Computed values

- CsDySnBr6 (P312): r2SCAN+rVV10 shifted to the HSE06 gap refractive index at 589 nm (E ⊥ c) 1.96, refractive index n$_c$ at 589 nm 1.90
- mawbyite (PbFe$_2$As$_2$O$_{10}$H$_2$): r2SCAN+U shifted to the HSE06 gap principal refractive index at 589 nm (24° from a) 2.00, principal index of refraction at λ = 589 nm with vibration direction 48° from c 2.07, index of refraction along b at a wavelength of 589 nm 2.08; vs measured: PbFe2As2O10H2 (carminite, Cccm): refractive index 2.05 (at 589 nm, middle principal value, natural mineral, Cornwall)
- triclinic RuRbHCl$_6$ (P-1): r2SCAN+rVV10 shifted to the HSE06 gap refractive index for 589 nm light polarised at an angle of 3° to the b-axis 1.00, refractive index (589 nm, nearly ⊥ bc plane) 2.16, n(589 nm) nearly ⊥ ab 2.36
- monoclinic Co$_3$GdBa$_4$O$_{12}$ (Cm): r2SCAN+U shifted to the HSE06 gap refractive index (589 nm, nearly ⊥ bc plane) 2.92, index of refraction along b at a wavelength of 589 nm 2.99, principal index of refraction at λ = 589 nm with vibration direction 8° from c 3.17
- rhombohedral VScO$_3$ (R-3): r2SCAN+U shifted to the HSE06 gap refractive index at 589 nm (E ⊥ c) 2.28, refractive index n$_c$ at 589 nm 2.13
- orthorhombic indium tantalate (Pbcn): r2SCAN shifted to the HSE06 gap refractive index n$_a$ at 589 nm 2.18, index of refraction along b at a wavelength of 589 nm 2.17, refractive index n$_c$ at 589 nm 2.16
- trigonal Er$_2$H$_2$IBr$_3$ (P3m1): r2SCAN+rVV10 shifted to the HSE06 gap refractive index at 589 nm (E ⊥ c) 2.26, refractive index n$_c$ at 589 nm 2.18
- Li2PbSiSe4 (Cm): r2SCAN shifted to the HSE06 gap+SOC principal index of refraction at λ = 589 nm with vibration direction 52° from c 3.24, index of refraction along b at a wavelength of 589 nm 3.35, principal refractive index at 589 nm (12° from a) 3.40
- MgCuP (Pnma): r2SCAN shifted to the HSE06 gap refractive index n$_a$ at 589 nm 4.20, index of refraction along b at a wavelength of 589 nm 4.06, refractive index n$_c$ at 589 nm 4.49
- orthorhombic Al$_5$O$_9$B (Cmc2$_1$): r2SCAN shifted to the HSE06 gap refractive index n$_a$ at 589 nm 1.59, index of refraction along b at a wavelength of 589 nm 1.58, refractive index n$_c$ at 589 nm 1.59
- FeZrBr7 (Pc): r2SCAN+U+rVV10 shifted to the HSE06 gap principal index of refraction at λ = 589 nm with vibration direction 36° from c 2.05, index of refraction along b at a wavelength of 589 nm 2.15, principal refractive index at 589 nm (49° from a) 2.15
- Cs3KAu6S5 (P31m): r2SCAN+rVV10 shifted to the HSE06 gap refractive index at 589 nm (E ⊥ c) 2.38, refractive index n$_c$ at 589 nm 2.15
- RbNpN2 (C2/m): r2SCAN shifted to the HSE06 gap principal index of refraction at λ = 589 nm with vibration direction 24° from c 2.14, index of refraction along b at a wavelength of 589 nm 2.35, principal refractive index at 589 nm (12° from a) 3.14
- RbGe3NbO9 (P-6c2): r2SCAN shifted to the HSE06 gap refractive index at 589 nm (E ⊥ c) 1.76, refractive index n$_c$ at 589 nm 1.80
- hexagonal Cr$_3$KSe$_3$ (P6$_3$/m): r2SCAN shifted to the HSE06 gap refractive index at 589 nm (E ⊥ c) 2.76, refractive index n$_c$ at 589 nm 2.30
- Pb3MgTa2O9 (P-3m1): r2SCAN shifted to the HSE06 gap refractive index at 589 nm (E ⊥ c) 2.50, refractive index n$_c$ at 589 nm 2.49; vs measured: Pb3MgTa2O9 (cubic perovskite, Pm-3m): refractive index 2.475 (single crystal)
- monoclinic FeTl$_3$Na$_3$Br$_8$ (C2/m): r2SCAN+U+rVV10 shifted to the HSE06 gap principal refractive index at 589 nm (19° from a) 1.94, refractive index for 589 nm light polarised at an angle of 19° to the b-axis 1.94, n(589 nm) nearly ⊥ ab 2.05
- GaBO3 (Pnma): r2SCAN shifted to the HSE06 gap refractive index n$_a$ at 589 nm 1.78, index of refraction along b at a wavelength of 589 nm 1.81, refractive index n$_c$ at 589 nm 1.81
- LiTl2VCl5 (Cmc21): r2SCAN+U+rVV10 shifted to the HSE06 gap refractive index n$_a$ at 589 nm 2.03, index of refraction along b at a wavelength of 589 nm 2.00, refractive index n$_c$ at 589 nm 1.99
- triclinic C$_6$H$_{26}$N$_4$O$_{10}$S$_2$ (P-1): r2SCAN+rVV10 shifted to the HSE06 gap principal index of refraction at λ = 589 nm with vibration direction 42° from c 1.55, refractive index for 589 nm light polarised at an angle of 17° to the b-axis 1.55, principal refractive index at 589 nm (50° from a) 1.57
- SrMg2ZnF8 (Cmmm): r2SCAN shifted to the HSE06 gap refractive index n$_a$ at 589 nm 1.42, index of refraction along b at a wavelength of 589 nm 1.42, refractive index n$_c$ at 589 nm 1.43
- monoclinic FrSeO$_2$Cl (P2$_1$/m): r2SCAN+rVV10 shifted to the HSE06 gap principal index of refraction at λ = 589 nm with vibration direction 3° from c 1.73, index of refraction along b at a wavelength of 589 nm 1.86, refractive index (589 nm, nearly ⊥ bc plane) 2.34
- orthorhombic Ta$_3$InO$_9$ (Pnma): r2SCAN shifted to the HSE06 gap refractive index n$_a$ at 589 nm 2.29, index of refraction along b at a wavelength of 589 nm 2.32, refractive index n$_c$ at 589 nm 2.22
- monoclinic C$_4$H$_2$OS$_4$ (P2$_1$/c): r2SCAN+rVV10 shifted to the HSE06 gap index of refraction along b at a wavelength of 589 nm 1.86, principal refractive index at 589 nm (10° from a) 2.22, n(589 nm) nearly ⊥ ab 2.35
- orthorhombic HfCs$_2$Te$_3$ (Cmcm): r2SCAN+rVV10 shifted to the HSE06 gap refractive index n$_a$ at 589 nm 2.54, index of refraction along b at a wavelength of 589 nm 2.56, refractive index n$_c$ at 589 nm 2.23
- monoclinic PaTlCl$_5$ (C2/c): r2SCAN+rVV10 shifted to the HSE06 gap principal index of refraction at λ = 589 nm with vibration direction 24° from c 1.80, index of refraction along b at a wavelength of 589 nm 1.85, principal refractive index at 589 nm (48° from a) 1.86
- orthorhombic HfY$_2$S$_5$ (Pnma): r2SCAN shifted to the HSE06 gap refractive index n$_a$ at 589 nm 2.95, index of refraction along b at a wavelength of 589 nm 3.01, refractive index n$_c$ at 589 nm 2.96
- trigonal MoNaTeO$_6$ (P-31c): r2SCAN shifted to the HSE06 gap refractive index at 589 nm (E ⊥ c) 3.02, refractive index n$_c$ at 589 nm 1.96
- orthorhombic C$_2$H$_7$IN$_6$ (Pna2$_1$): r2SCAN+rVV10 shifted to the HSE06 gap refractive index n$_a$ at 589 nm 1.80, index of refraction along b at a wavelength of 589 nm 1.74, refractive index n$_c$ at 589 nm 1.71
- SrCaCu2F8 (I-4): r2SCAN shifted to the HSE06 gap refractive index at 589 nm (E ⊥ c) 1.50, refractive index n$_c$ at 589 nm 1.45
- monoclinic Bi$_3$Ni$_3$TaMg$_2$ (Cc): r2SCAN shifted to the HSE06 gap index of refraction along b at a wavelength of 589 nm 4.34, n(589 nm) nearly ⊥ ab 4.46, principal refractive index at 589 nm (8° from a) 4.21
- monoclinic C$_4$H$_6$CaN$_6$O$_8$P$_2$ (P2$_1$/c): r2SCAN+rVV10 shifted to the HSE06 gap principal refractive index at 589 nm (47° from a) 1.60, index of refraction along b at a wavelength of 589 nm 1.60, principal index of refraction at λ = 589 nm with vibration direction 14° from c 1.70